DFT results

copper zinc gallium sulfide CuZnGaS3 (C2221), temperature: 300, carriers: electrons, doping: 19 by r2SCAN meta-GGA => ratio of the best axis's peak power factor with electrons at 300 K by AMSET to the worst axis's at that doping 1.0, peak figure of merit with electrons at 300 K for an assumed lattice 0.16, electrons' deformation potential 6.9 eV, electronic permittivity, as AMSET was given it 6.6, static permittivity, as AMSET was given it 9.2, polar phonon's effective energy 40 meV